First-principles data

At the r²SCAN+rVV10 level, a gain peak (mostly the symmetric Ge-H stretch of GeH3 bonded to Ge) in the infrared difference spectrum (after less before, reacting groups only, field normal to the surface, 20 cm-1 line width) of the step GeH4(g) → GeH3* + H* (at two bonded surface atoms (bare Ge and bare Ge)) on otherwise H-saturated Ge(110) surface (cell covering 1.4 square nanometres) (remark: not checked against measurements; this method's intensities are noisy on Si and Ge, and weak ones by twofold or more; the product may have lower forms) shows an integrated absorption intensity A gained per cell, as for one IR line of equal height of 44 km/mol.

According to HSE06, Zr-doped polar orthorhombic (Pca2_1) HfO2 with Zr on 25% of cation sites, the dopants filling adjacent cation planes normal to the polar phase's c axis in turn (σ = 0, Hf24Zr8O64 supercell) has an a lattice parameter of 5.250 Å, a b of 5.040 Å and a cell length c of 5.067 Å.

At the rev-vdW-DF2 on r²SCAN+rVV10 geometries level, one molybdenum atom on a free-standing, defect-free hexagonal BN monolayer (remark: not checked against measurements; assumes that the spin changes freely) shows an activation energy for penetration of the sheet from the site where it lands of 4.64 eV.

At the HSE06 on r²SCAN geometries level, an In atom (bonded to 5 O at 2.02 to 2.31 Å) in amorphous InGaZnO4 (cooled at 270 K/ps) (defect-free, quenched sample 7) (remark: such values missed their lab check, which had only other elements; a learned potential made the glass) shows a ¹¹⁵In quadrupolar coupling constant C_Q of -290 MHz.